Computed values

The 197Au Mössbauer spectrum of AuBiSb2 (C2/m) was studied in r²SCAN+rVV10, where its QS(Au) equals -1.61 mm/s, its zz component of the Au electric-field-gradient tensor in its principal axis system equals -14.7 ×10²¹ V/m² and its (Vxx − Vyy)/Vzz at the Au site equals 0.47.
Within r2SCAN meta-GGA, the 193Ir Mössbauer spectrum of ScIr4CuGa2 (P4/mmm) is found to have a QS(Ir) of -0.72 mm/s, a zz component of the Ir electric-field-gradient tensor in its principal axis system of -4.47 ×10²¹ V/m² and a (Vxx − Vyy)/Vzz at the Ir site of 0.55.